Calculated properties

| formula | system | functional | remark | core-level Cu 2p3/2 binding energy (from the Fermi level, calibrated to one measured line) [eV] | core-level Cu 2p3/2 binding-energy shift (relative to the substrate's own line) [eV] |
|---|---|---|---|---|---|
| bare (111)-oriented copper surface | surface Cu atom (bonded to 9 Cu, and to Ga and I of the adsorbate; level with the adsorbate-free surface's top heavy atom) beside reacted GaI3 (split into GaI (on Cu) and 2 × I (on Cu)), coverage 1.14 per nm² | PBEsol ΔSCF on r²SCAN+rVV10 geometries | its lab check passed, but had no case like this; other products may be lower | 932.79 | -0.02 |